According to AM05, TiAg<sub>2</sub> (P4/nmm) has a DOS within ~0.4 eV of E<sub>F</sub> of 0.534 states/eV per atom.
At the rev-vdW-DF2 level, I substituting for Te (site 3 of 4) in NbMo2Se2Te4 (P3m1) (1 in 16) (remark: doubtful: the cells may differ in a second way, such as a distortion that only some of them made, so their differences needn't come from the stated change) shows a DOS within ~0.4 eV of E<sub>F</sub> of 0.426 states/eV per atom.
According to HSE06 hybrid DFT, Au substituting for Cu (next to 8 Cu and 4 Rh) in Rh<sub>2</sub>Cu<sub>5</sub> (P-1) (substituted fraction x = 1/20) has a DOS within ~0.4 eV of E<sub>F</sub> of 0.512 states/eV per atom.
According to vdW-DF2, H substituting for O in IrO2 (Pa-3) (3.12% H) has a DOS within ~0.4 eV of E<sub>F</sub> of 0.598 states/eV per atom.
According to HSE12s, the neutral N vacancy in Hf<sub>2</sub>N (dihafnium nitride) (Pnnm) (simulation box of 24 atoms) has a DOS within ~0.4 eV of E<sub>F</sub> of 0.363 states/eV per atom.
According to SOGGA11, a neutral N-on-Sn antisite in Fe2CoSnN (P4/mmm) (30-atom cell) has a DOS within ~0.4 eV of E<sub>F</sub> of 1.068 states/eV per atom, a spin polarisation near the Fermi level of -13.63 %, a total spin moment per cell of 15.55 μ_B and a maximum local spin moment of 1.275 μ_B.
At the HSEsol level, a neutral Si-on-Sb antisite in Zr6SiSb2 (P31m) (27-atom cell) (remark: doubtful: the average over energy may be far from the value at the Fermi level itself, and can even change the other way) shows a DOS within ~0.4 eV of E<sub>F</sub> of 0.305 states/eV per atom.
At the GGA-PBEsol level, FeW<sub>7</sub>B<sub>4</sub> (Amm2) (two widely spaced dopants) shows a DOS within ~0.4 eV of E<sub>F</sub> of 0.590 states/eV per atom, a spin polarisation near the Fermi level of -8.40 %, a total spin moment per cell of 2.468 μ_B and a maximum local spin moment of 1.127 μ_B.